When ordered In<sub>0.25</sub>Ga<sub>0.75</sub>Se<sub>0.75</sub>S<sub>0.25</sub> (P3m1) (at a pressure of 1.5 GPa) is calculated with r2SCAN+D3(BJ), the change in volume is -4.486 %.
When ordered GaAs<sub>0.75</sub>Sb<sub>0.25</sub> (R3m) ((0001) biaxial strain, ε = -1.6%) is calculated with DFT (r2SCAN), the volume is 24 Å³ per atom.
When a freestanding sheet of Sb<sub>2</sub>Te<sub>2</sub>Se (both in-plane lattice constants changed by +2%) is calculated with DFT-PBEsol, the mean distance to the nearest neighbour is 2.817 Å, the height between the outermost atoms is 6.480 Å, the shortest distance from Se to its first shell of neighbours is 2.616 Å and the longest distance from Se to its first shell of neighbours is 3.144 Å.
We ran rev-vdW-DF2 on GaBNSb (Pmm2) (at a pressure of 3 GPa) (remark: doubtful) and found that its mean Fermi velocity is 7.746 10⁵ m/s.
When AgLiTaNbO6 (R3) is calculated with DFT-PBE (remark: doubtful), the hole mass (harmonic mean over directions) is 1.837 m_e.
When CsLuS<sub>2</sub>O<sub>8</sub> (C2/m) ((100) biaxial strain, ε<sub>∥</sub> = +1.5%, ε<sub>⊥</sub> = 0) is calculated with MACE-MPA-0+D3(BJ) (machine-learned potential), the energy relative to the unstrained cell is 1.810 meV/atom and the mean in-plane stress, positive in tension is 1.029 GPa.
When ordered Sn<sub>0.5</sub>Ge<sub>0.5</sub> (P6<sub>3</sub>mc) (ε_[11-20] = +0.8%, uniaxial) is calculated with DFT-PBE (remark: without LO-TO splitting), the highest zone-center phonon frequency is 221 cm⁻¹.
We ran PET-OMat-S+D3(BJ) (machine-learned potential) on Al2NP (R3m) and found that its volume is 15 Å³ per atom.
When MoRu3 (Imm2) (-0.75% uniaxial strain along [001]) is calculated with LAK, the theoretical band gap is 0.0 eV.
When Li<sub>3</sub>Al<sub>2</sub>Bi<sub>2</sub> (C2/m) ((010) biaxial strain, ε = -1%) is calculated with DFT-PBEsol, the longest distance from Bi to its first shell of neighbours is 2.968 Å and the strain normal to the (010) plane is 0.468 %.
When InGa<sub>2</sub>As<sub>2</sub>Sb (I-4m2) (under +1.2% shear between [110] and [001]) is calculated with PET-OMat-S (machine-learned potential) (remark: without LO-TO splitting), the highest zone-center phonon frequency is 226 cm⁻¹.
In the lab, unstrained Ta (Im-3m) shows a density of 16600 kg/m³, or 16.6 g/cm³ (at STP). We ran DFT-PBE on bcc elemental tantalum ((001) biaxial strain, ε = +1%) and found that its density is 16.30 g/cm³, its mean distance to the nearest neighbour is 2.882 Å, its shortest distance from Ta to its first shell of neighbours is 2.882 Å, its longest distance from Ta to its first shell of neighbours is 2.882 Å and its strain normal to the (001) plane is -1.152 %.